Relaxed structures from a DFT study of these cases:
- Al on Si's site with added H near the interface of nitrided SiO2 on 4H-SiC(11-20)
- Al on Si's site near the interface of nitrided SiO2 on 4H-SiC(11-20)

They can include metastable forms and reference structures, such as a clean host or a free molecule. Learned potentials proposed many of the starting structures, and made any amorphous part.

A periodic cell (AlC68H5N12O60Si106, charge +2), relaxed in r2SCAN:
252
Lattice="10.6618 0 0 0 10.0772 0 0.2082 1.0451 27.3764" pbc="T T T"
Si 2.653 0.171 0.574
C 2.745 2.129 0.555
Si 0.97 2.881 0.623
Si 8.035 0.401 0.707
Si 9.966 5.383 0.664
Si 6.214 7.816 0.69
C 6.32 9.69 0.691
Si 6.289 2.856 0.765
Si 4.606 5.286 0.762
Si 0.951 7.837 0.754
N 7.872 2.15 0.908
N 0.892 4.64 0.851
N 6.229 4.606 0.894
N 4.642 7.037 0.907
N 10.028 7.133 0.897
N 1.026 9.601 0.854
C 0.061 2.129 2.13
C 8.952 4.669 2.122
C 7.219 7.173 2.146
C 3.634 9.659 2.126
Si 0.087 0.242 2.154
Si 5.392 0.267 2.178
C 5.366 2.148 2.239
Si 3.599 2.746 2.188
Si 8.928 2.78 2.165
C 3.6 4.643 2.215
Si 1.835 5.272 2.192
Si 7.182 5.286 2.185
C 1.89 7.154 2.218
Si 3.66 7.753 2.19
Si 8.995 7.799 2.164
C 8.977 9.7 2.152
Si 2.733 0.222 3.692
Si 8.083 0.252 3.716
C 2.709 2.12 3.722
C 8.079 2.153 3.746
Si 0.931 2.756 3.714
C 0.95 4.647 3.746
Si 9.832 5.285 3.717
C 9.844 7.185 3.745
Si 0.971 7.794 3.739
Si 6.313 7.801 3.713
C 0.954 9.686 3.74
C 6.299 9.693 3.723
Si 6.282 2.772 3.753
C 6.301 4.664 3.755
Si 4.506 5.276 3.752
C 4.531 7.177 3.763
Si 0.069 0.246 5.269
Si 5.405 0.246 5.256
C 0.059 2.137 5.272
C 5.392 2.139 5.283
Si 3.606 2.757 5.268
Si 8.943 2.769 5.286
C 3.616 4.645 5.287
C 8.95 4.656 5.272
Si 1.832 5.277 5.281
Si 7.169 5.289 5.285
C 1.852 7.173 5.287
C 7.184 7.182 5.27
Si 3.631 7.801 5.276
Si 8.961 7.805 5.271
C 3.624 9.689 5.264
C 8.953 9.693 5.275
C 2.721 2.139 6.816
C 8.054 2.144 6.827
Si 0.938 2.766 6.817
Si 6.269 2.769 6.822
C 0.948 4.652 6.823
C 6.281 4.656 6.824
Si 4.497 5.284 6.825
Si 9.828 5.289 6.818
C 4.511 7.178 6.829
C 9.841 7.181 6.821
Si 0.959 7.804 6.813
Si 6.29 7.809 6.799
C 0.952 9.691 6.827
C 6.282 9.694 6.811
Si 2.729 10.325 6.804
Si 8.062 10.329 6.809
C 7.17 7.186 8.342
Si 8.951 7.81 8.35
Si 5.393 10.328 8.347
C 5.381 2.143 8.352
C 10.713 2.142 8.358
Si 3.599 2.769 8.368
Si 8.929 2.769 8.373
C 3.608 4.655 8.361
C 8.939 4.657 8.359
Si 1.825 5.288 8.365
Si 7.156 5.296 8.364
C 1.844 7.18 8.355
Si 3.624 7.809 8.362
C 3.611 9.696 8.361
C 8.943 9.696 8.36
Si 10.723 10.329 8.367
C 2.707 2.145 9.91
C 8.04 2.147 9.914
Si 0.924 2.765 9.909
Si 6.255 2.779 9.895
C 0.935 4.652 9.897
C 6.27 4.661 9.897
Si 4.488 5.294 9.908
Si 9.814 5.29 9.908
C 4.507 7.187 9.912
C 9.844 7.182 9.888
Si 0.957 7.811 9.888
Si 6.298 7.808 9.897
C 0.943 9.696 9.923
C 6.275 9.7 9.887
Si 2.724 10.329 9.91
Si 8.055 10.331 9.905
C 10.703 2.14 11.445
C 5.369 2.18 11.42
C 8.925 4.646 11.45
C 3.605 4.666 11.434
Si 1.817 5.285 11.44
Si 7.148 5.304 11.439
C 1.824 7.187 11.417
C 7.216 7.16 11.383
Si 8.955 7.813 11.421
C 8.935 9.704 11.448
Si 5.399 10.355 11.427
Si 3.579 2.782 11.464
Si 8.915 2.757 11.473
Si 3.618 7.812 11.464
C 3.603 9.712 11.458
Si 10.715 10.322 11.483
C 2.663 2.163 13.042
Si 0.888 2.737 13.021
Si 6.24 2.783 12.994
C 0.923 4.641 12.984
C 6.262 4.687 13.024
Si 4.45 5.318 13.014
Si 9.833 5.286 12.97
C 4.443 7.165 13.02
C 9.858 7.175 12.965
Si 0.982 7.804 12.988
Al 6.275 7.843 12.974
C 6.28 9.809 12.957
Si 8.057 10.322 13.024
Si 2.701 10.355 13.011
C 8.026 2.154 13.051
C 0.941 9.691 13.08
N 10.581 2.02 14.332
N 5.215 2.181 14.281
N 3.47 4.64 14.319
N 1.96 7.128 14.277
Si 1.866 5.386 14.434
N 9.019 9.596 14.362
Si 5.338 10.49 14.384
Si 3.629 2.892 14.497
Si 7.246 5.296 14.505
N 7.342 7.15 14.47
Si 3.549 7.843 14.489
Si 9.024 7.85 14.479
C 3.633 9.713 14.488
Si 8.999 2.768 14.557
C 9.005 4.672 14.565
Si 10.614 10.351 14.586
H 6.892 7.459 15.338
H 3.124 10.073 15.393
O 6.328 10.083 15.589
O 0.919 5.126 15.747
H 8.413 2.27 15.819
O 6.435 4.918 15.832
O 9.719 7.126 15.772
O 4.197 7.338 15.891
O 3.123 2.532 16.011
Si 9.994 5.499 15.957
O 0.456 9.901 16.083
O 4.127 4.689 17.138
Si 6.365 10.029 17.185
Si 5.705 5.05 17.265
Si 3.309 3.324 17.441
O 9.513 5.053 17.424
Si 4.605 7.611 17.439
O 5.096 9.137 17.627
O 7.734 9.317 17.593
O 5.831 6.588 17.735
Si 0.525 9.97 17.731
O 6.394 1.439 17.754
O 0.369 1.443 18.119
O 1.871 3.578 18.092
O 6.381 4.013 18.284
O 1.947 9.438 18.281
O 4.204 2.506 18.522
O 3.39 7.325 18.45
O 10.057 9.131 18.543
Si 5.812 2.566 18.736
Si 0.92 2.651 19.026
Si 9.851 5.011 19.015
Si 8.51 9.266 19.013
O 0.414 6.033 19.32
Si 2.729 8.499 19.355
O 10.293 3.521 19.453
O 7.879 8.005 19.796
O 8.592 5.478 19.922
O 8.255 10.58 19.931
O 3.949 9.276 20.066
O 6.297 2.308 20.233
O 1.801 2.136 20.27
O 1.768 7.9 20.508
Si 0.648 6.773 20.75
Si 8.419 6.854 20.785
Si 7.205 1.184 20.971
O 9.889 7.387 21.242
Si 4.563 9.757 21.478
O 6.149 10.12 21.456
Si 2.354 1.815 21.74
O 3.749 1.023 21.823
O 1.039 5.69 21.894
O 7.453 6.619 22.047
O 8.058 1.939 22.125
O 1.184 0.951 22.467
O 4.302 8.57 22.545
O 2.652 3.15 22.614
O 9.692 4.091 22.636
O 7.011 4.2 22.944
Si 8.335 3.259 23.034
Si 0.189 5.129 23.158
Si 6.84 5.775 23.3
O 5.306 6.286 23.572
Si 4.953 7.866 23.839
O 10.187 6.339 23.971
O 6.407 8.521 24.049
Si 1.038 10.824 24.061
Si 2.326 3.373 24.18
O 1.212 4.522 24.247
O 10.153 10.695 24.441
O 1.927 9.568 24.52
O 8.601 2.774 24.567
O 7.691 5.967 24.679
O 1.67 2.037 24.818
O 8.904 8.242 25.048
O 7.577 10.511 25.032
O 3.615 3.731 25.078
Si 9.104 6.641 25.104
O 4.036 8.209 25.148
Si 8.915 1.32 25.183
Si 7.449 8.919 25.183
Si 2.873 9.159 25.755
Si 4.066 3.99 26.595
O 9.546 6.111 26.579
O 6.924 8.383 26.616
O 3.414 10.48 26.612
O 9.2 1.315 26.777
O 5.616 3.47 26.824
H 0.427 3.602 26.774
O 4.128 5.616 26.84
O 1.915 8.359 26.796
H 5.997 11.078 27.17

A periodic cell (AlC68H5N12O60Si106, charge -1, net moment 1 μB), relaxed in r2SCAN:
252
Lattice="10.6618 0 0 0 10.0772 0 0.2082 1.0451 27.3764" pbc="T T T"
Si 2.634 0.173 0.596
C 2.721 2.134 0.556
Si 0.945 2.884 0.633
Si 8.013 0.403 0.727
Si 9.948 5.389 0.68
Si 6.194 7.819 0.707
C 6.3 9.693 0.696
Si 6.265 2.856 0.778
N 0.874 4.647 0.844
Si 4.586 5.289 0.773
Si 0.934 7.844 0.766
N 1.003 9.608 0.842
N 7.851 2.154 0.901
N 6.21 4.609 0.888
N 4.62 7.041 0.898
N 10.008 7.14 0.89
C 0.039 2.13 2.125
C 8.932 4.67 2.117
C 7.203 7.174 2.142
C 3.617 9.662 2.121
Si 0.074 0.241 2.168
Si 5.374 0.266 2.198
C 5.345 2.149 2.237
Si 3.58 2.748 2.2
Si 8.909 2.78 2.173
C 3.581 4.645 2.212
Si 1.817 5.275 2.199
Si 7.162 5.287 2.193
C 1.873 7.156 2.211
Si 3.643 7.755 2.205
Si 8.978 7.802 2.176
C 8.961 9.703 2.151
Si 2.718 0.221 3.71
Si 8.067 0.251 3.734
C 2.692 2.121 3.72
C 8.062 2.154 3.743
Si 0.916 2.755 3.72
C 0.933 4.648 3.74
Si 9.82 5.286 3.724
C 9.829 7.187 3.74
Si 6.297 7.802 3.728
C 0.937 9.69 3.732
C 6.284 9.694 3.721
Si 6.269 2.77 3.76
C 6.283 4.664 3.75
Si 4.492 5.277 3.759
C 4.515 7.178 3.758
Si 0.956 7.796 3.751
Si 0.059 0.242 5.282
Si 5.393 0.242 5.272
C 0.048 2.136 5.267
C 5.379 2.138 5.28
Si 3.598 2.753 5.274
Si 8.936 2.764 5.288
C 3.602 4.643 5.282
C 8.937 4.654 5.265
Si 1.825 5.276 5.283
Si 7.162 5.286 5.287
C 1.84 7.173 5.277
C 7.174 7.18 5.263
Si 3.619 7.799 5.289
Si 8.948 7.803 5.282
C 3.612 9.688 5.257
C 8.944 9.692 5.271
C 2.715 2.135 6.812
C 8.047 2.14 6.82
Si 0.939 2.759 6.816
Si 6.269 2.764 6.822
C 0.94 4.648 6.814
C 6.273 4.652 6.817
Si 4.496 5.28 6.825
Si 9.828 5.284 6.816
C 4.503 7.176 6.819
C 9.835 7.177 6.81
Si 0.951 7.798 6.819
Si 6.28 7.802 6.809
C 0.946 9.688 6.818
C 6.276 9.691 6.805
Si 2.723 10.318 6.816
Si 8.053 10.322 6.82
C 5.38 2.137 8.345
C 10.712 2.135 8.349
C 8.938 4.65 8.349
C 1.844 7.175 8.34
C 7.167 7.181 8.327
Si 3.605 2.76 8.363
Si 8.935 2.761 8.368
C 3.607 4.649 8.353
Si 1.831 5.28 8.357
Si 7.162 5.29 8.359
Si 3.62 7.799 8.368
Si 8.943 7.798 8.353
C 3.611 9.689 8.352
C 8.943 9.69 8.352
Si 5.39 10.319 8.355
Si 10.719 10.318 8.37
C 2.712 2.134 9.901
C 8.043 2.138 9.903
Si 0.934 2.754 9.898
Si 6.265 2.77 9.886
C 0.939 4.643 9.884
C 6.274 4.652 9.885
Si 4.502 5.284 9.897
Si 9.825 5.281 9.896
C 4.511 7.179 9.9
C 9.848 7.175 9.87
Si 0.954 7.795 9.88
Si 6.298 7.795 9.897
C 0.949 9.686 9.911
C 6.279 9.69 9.879
Si 2.727 10.314 9.912
Si 8.054 10.319 9.904
C 10.707 2.127 11.429
C 5.379 2.164 11.405
Si 3.596 2.769 11.447
C 8.929 4.638 11.435
C 3.617 4.653 11.423
Si 1.835 5.272 11.419
Si 7.158 5.307 11.428
C 1.839 7.176 11.391
C 7.212 7.161 11.361
Si 8.948 7.792 11.412
C 8.941 9.693 11.438
Si 5.409 10.337 11.427
Si 8.924 2.751 11.461
Si 3.626 7.79 11.462
C 3.615 9.697 11.451
Si 10.716 10.307 11.47
Si 9.848 5.281 12.947
C 9.888 7.166 12.934
C 2.665 2.144 13.026
C 8.035 2.143 13.039
Si 0.896 2.72 12.997
Si 6.25 2.785 12.97
C 0.933 4.624 12.962
C 6.272 4.673 13.009
Si 4.472 5.305 12.993
C 4.453 7.146 13.015
Si 0.985 7.783 12.95
Al 6.299 7.81 13.029
C 6.294 9.796 12.958
Si 2.713 10.335 13.002
Si 8.061 10.308 13.012
C 0.955 9.674 13.064
N 5.205 2.187 14.241
N 1.951 7.113 14.241
N 10.591 1.995 14.314
N 3.48 4.629 14.306
N 9.019 9.57 14.348
Si 1.878 5.377 14.398
N 7.422 7.07 14.351
Si 8.984 7.797 14.445
Si 5.354 10.495 14.366
Si 9.013 2.76 14.53
Si 3.633 2.888 14.457
C 9.03 4.65 14.549
Si 7.274 5.347 14.47
Si 3.549 7.815 14.475
C 3.655 9.694 14.49
Si 10.604 10.322 14.547
H 6.054 8.019 15.111
H 3.133 10.058 15.384
O 6.365 10.332 15.618
O 0.947 5.106 15.733
O 9.755 7.112 15.743
H 8.441 2.263 15.802
O 6.472 4.861 15.8
Si 10.018 5.492 15.906
O 3.138 2.517 15.994
O 3.952 7.273 15.966
O 0.446 9.905 16.079
O 4.149 4.676 17.124
Si 5.734 5.036 17.202
Si 6.364 10.036 17.167
Si 3.326 3.319 17.402
O 9.562 5.062 17.409
Si 4.593 7.583 17.404
O 5.093 9.116 17.55
O 7.732 9.321 17.592
O 5.827 6.57 17.693
Si 0.525 9.964 17.704
O 6.395 1.37 17.916
O 0.396 1.433 18.141
O 1.893 3.58 18.082
O 6.387 4.007 18.266
O 1.939 9.402 18.263
O 4.2 2.517 18.526
O 3.47 7.329 18.547
O 10.056 9.155 18.562
Si 5.804 2.584 18.758
Si 0.945 2.661 19.012
Si 9.889 5.03 18.984
Si 8.503 9.294 19.001
O 0.449 6.051 19.328
Si 2.748 8.518 19.355
O 10.328 3.544 19.455
O 7.884 8.037 19.812
O 8.631 5.503 19.905
O 8.25 10.604 19.943
O 3.921 9.38 20.063
O 1.817 2.158 20.278
O 6.288 2.384 20.279
O 1.791 7.928 20.529
Si 0.668 6.799 20.749
Si 8.439 6.873 20.767
Si 7.199 1.23 20.963
O 9.905 7.409 21.239
Si 4.554 9.806 21.479
O 6.138 10.171 21.462
Si 2.343 1.845 21.754
O 3.74 1.058 21.888
O 1.045 5.723 21.91
O 7.472 6.627 22.032
O 8.067 1.965 22.127
O 1.165 0.982 22.471
O 4.305 8.589 22.519
O 2.623 3.185 22.626
O 9.69 4.122 22.649
O 7.008 4.223 22.944
Si 8.333 3.282 23.038
Si 0.184 5.167 23.168
Si 6.842 5.802 23.288
O 5.305 6.313 23.545
Si 4.94 7.891 23.826
O 10.174 6.378 23.972
O 6.393 8.543 24.044
Si 1.018 10.849 24.067
Si 2.307 3.401 24.198
O 1.201 4.56 24.261
O 10.13 10.719 24.436
O 1.91 9.595 24.516
O 8.592 2.796 24.571
O 7.685 5.994 24.668
O 1.638 2.067 24.819
O 8.882 8.27 25.046
O 7.555 10.534 25.008
O 3.601 3.746 25.084
Si 9.093 6.67 25.116
O 4.007 8.23 25.119
Si 8.893 1.339 25.192
Si 7.426 8.944 25.191
Si 2.851 9.178 25.763
Si 4.042 3.996 26.617
O 9.534 6.129 26.575
O 6.895 8.406 26.611
O 3.394 10.496 26.605
O 9.169 1.317 26.777
O 5.596 3.477 26.822
H 0.411 3.619 26.773
O 4.112 5.625 26.836
O 1.887 8.372 26.784
H 5.97 11.086 27.183

A periodic cell (AlC68H5N12O60Si106, charge -2), relaxed in r2SCAN:
252
Lattice="10.6618 0 0 0 10.0772 0 0.2082 1.0451 27.3764" pbc="T T T"
Si 2.634 0.169 0.594
C 2.72 2.13 0.553
Si 0.943 2.878 0.632
Si 8.014 0.399 0.725
Si 9.946 5.384 0.68
Si 6.193 7.814 0.706
C 6.301 9.688 0.692
Si 6.264 2.851 0.776
N 0.873 4.642 0.837
Si 4.586 5.285 0.772
Si 0.935 7.839 0.763
N 1.003 9.603 0.835
N 7.851 2.15 0.894
N 6.211 4.604 0.883
N 4.619 7.037 0.892
N 10.008 7.136 0.883
C 0.038 2.125 2.12
C 8.932 4.665 2.113
C 7.204 7.169 2.135
C 3.617 9.657 2.114
C 8.961 9.698 2.146
Si 0.075 0.236 2.166
Si 5.374 0.261 2.196
C 5.345 2.144 2.232
Si 3.58 2.743 2.199
Si 8.908 2.775 2.171
C 3.581 4.64 2.206
Si 1.817 5.27 2.196
Si 7.162 5.281 2.192
C 1.873 7.151 2.204
Si 3.644 7.75 2.202
Si 8.979 7.797 2.174
Si 2.718 0.216 3.708
Si 8.068 0.246 3.733
C 2.692 2.116 3.713
C 8.062 2.149 3.737
Si 0.916 2.75 3.719
C 0.934 4.643 3.733
C 6.284 4.659 3.744
Si 9.82 5.281 3.724
C 4.516 7.173 3.749
C 9.829 7.182 3.733
Si 0.956 7.791 3.748
Si 6.298 7.797 3.728
C 0.937 9.684 3.725
C 6.285 9.689 3.716
Si 6.269 2.765 3.76
Si 4.493 5.272 3.757
C 3.614 9.683 5.249
Si 0.06 0.236 5.28
Si 5.394 0.236 5.273
C 0.048 2.131 5.26
C 5.38 2.132 5.274
Si 3.599 2.748 5.273
Si 8.937 2.759 5.288
C 3.604 4.638 5.273
C 8.939 4.649 5.259
Si 1.826 5.271 5.28
Si 7.163 5.281 5.287
C 1.842 7.168 5.267
C 7.176 7.176 5.256
Si 3.621 7.793 5.285
Si 8.95 7.797 5.282
C 8.945 9.687 5.264
C 2.716 2.129 6.803
C 8.048 2.135 6.814
Si 0.94 2.754 6.815
Si 6.27 2.759 6.824
C 0.942 4.642 6.806
C 6.276 4.647 6.811
Si 4.499 5.274 6.822
Si 9.831 5.279 6.817
C 4.506 7.17 6.805
C 9.837 7.172 6.802
Si 0.953 7.793 6.816
Si 6.282 7.796 6.812
C 0.948 9.683 6.81
C 6.277 9.685 6.8
Si 2.724 10.312 6.815
Si 8.055 10.316 6.821
C 5.384 2.132 8.34
C 10.714 2.129 8.34
C 3.611 4.643 8.341
C 8.941 4.644 8.343
C 1.846 7.169 8.326
C 7.169 7.176 8.323
C 3.614 9.683 8.341
C 8.945 9.684 8.346
Si 3.608 2.754 8.361
Si 8.937 2.756 8.37
Si 1.835 5.275 8.355
Si 7.166 5.286 8.362
Si 3.624 7.792 8.362
Si 8.943 7.793 8.355
Si 5.393 10.313 8.359
Si 10.72 10.313 8.37
C 2.714 2.124 9.887
C 8.048 2.132 9.898
Si 0.939 2.749 9.896
Si 6.27 2.766 9.89
C 0.944 4.636 9.874
C 6.282 4.649 9.881
Si 4.508 5.281 9.892
Si 9.83 5.278 9.897
C 4.517 7.173 9.877
C 9.848 7.17 9.861
Si 0.952 7.79 9.875
Si 6.303 7.787 9.915
C 0.949 9.681 9.9
C 6.282 9.684 9.876
Si 2.729 10.305 9.909
Si 8.056 10.312 9.908
C 10.713 2.122 11.421
C 5.385 2.154 11.4
Si 3.601 2.762 11.436
C 3.623 4.636 11.4
C 8.939 4.634 11.431
Si 1.846 5.271 11.415
Si 7.167 5.314 11.435
C 1.839 7.17 11.363
C 7.216 7.165 11.378
Si 3.622 7.772 11.448
Si 8.954 7.784 11.422
C 3.616 9.687 11.437
C 8.943 9.686 11.434
Si 5.409 10.323 11.434
Si 8.932 2.748 11.462
Si 10.719 10.298 11.471
Si 9.872 5.282 12.944
C 4.442 7.111 12.937
C 9.923 7.164 12.927
C 2.675 2.146 13.003
C 8.045 2.133 13.034
Si 0.911 2.724 12.99
Si 6.262 2.783 12.97
C 0.953 4.623 12.957
C 6.288 4.663 12.998
Si 4.485 5.301 12.966
Si 1.038 7.771 12.965
C 0.959 9.668 13.049
C 6.289 9.79 12.965
Si 2.711 10.331 12.993
Si 8.058 10.293 13.016
Al 6.262 7.798 13.122
N 5.223 2.194 14.243
N 2.033 7.12 14.207
N 10.607 1.985 14.305
N 3.508 4.625 14.29
N 9.028 9.558 14.341
Si 3.645 2.889 14.434
Si 1.92 5.42 14.387
N 7.456 7.046 14.35
Si 8.992 7.774 14.433
Si 5.339 10.496 14.369
Si 9.031 2.753 14.522
C 9.055 4.637 14.545
Si 7.3 5.351 14.459
C 3.635 9.741 14.471
Si 10.612 10.309 14.531
Si 3.797 7.848 14.56
H 5.339 8.063 14.936
H 3.1 10.082 15.363
O 6.348 10.296 15.621
O 0.982 5.104 15.72
O 9.782 7.104 15.736
H 8.459 2.25 15.793
O 6.489 4.828 15.781
Si 10.056 5.488 15.888
O 3.131 2.51 15.969
O 0.443 9.906 16.079
O 3.626 7.299 16.152
O 4.145 4.663 17.101
Si 5.728 5.032 17.161
Si 6.332 10.004 17.165
Si 3.323 3.308 17.37
O 9.609 5.058 17.405
Si 4.521 7.569 17.447
O 5.795 6.572 17.627
O 5.063 9.1 17.579
O 7.704 9.294 17.598
Si 0.528 9.929 17.697
O 6.389 1.346 17.917
O 1.895 3.564 18.069
O 0.428 1.391 18.179
O 6.376 4.008 18.245
O 1.924 9.324 18.263
O 4.196 2.508 18.502
O 10.041 9.14 18.555
Si 5.8 2.58 18.728
O 3.55 7.317 18.736
Si 0.966 2.645 19.011
Si 9.919 5.021 18.976
Si 8.49 9.28 18.991
O 0.472 6.045 19.354
Si 2.738 8.523 19.409
O 10.351 3.533 19.459
O 7.883 8.027 19.822
O 8.65 5.49 19.895
O 8.244 10.591 19.941
O 3.84 9.489 20.102
O 1.852 2.169 20.286
O 6.288 2.392 20.257
O 1.769 7.952 20.588
Si 0.668 6.798 20.773
Si 8.44 6.854 20.758
Si 7.192 1.236 20.941
O 9.896 7.387 21.26
Si 4.538 9.848 21.5
O 6.126 10.189 21.46
Si 2.351 1.865 21.768
O 1.05 5.722 21.938
O 3.756 1.1 21.977
O 7.465 6.603 22.021
O 8.06 1.97 22.114
O 1.165 0.994 22.471
O 4.304 8.602 22.514
O 2.592 3.217 22.637
O 9.677 4.128 22.655
Si 8.323 3.279 23.033
O 6.993 4.214 22.956
Si 10.836 5.166 23.18
Si 6.834 5.797 23.283
O 5.298 6.317 23.538
Si 4.937 7.896 23.815
O 10.165 6.381 23.979
O 6.393 8.541 24.035
Si 1.016 10.849 24.063
Si 2.288 3.408 24.211
O 1.171 4.555 24.292
O 10.128 10.715 24.43
O 1.906 9.593 24.512
O 8.587 2.79 24.565
O 7.674 5.997 24.666
O 1.634 2.063 24.826
O 7.551 10.532 25.004
O 3.591 3.75 25.086
Si 9.082 6.669 25.119
O 4.006 8.232 25.111
O 8.877 8.27 25.051
Si 8.89 1.334 25.188
Si 7.419 8.943 25.188
Si 2.849 9.178 25.758
Si 4.039 3.994 26.618
O 9.522 6.124 26.577
O 6.884 8.403 26.604
O 3.393 10.495 26.599
O 9.167 1.312 26.772
O 5.593 3.475 26.817
H 0.411 3.613 26.772
O 4.112 5.623 26.833
O 1.886 8.37 26.777
H 5.97 11.082 27.179
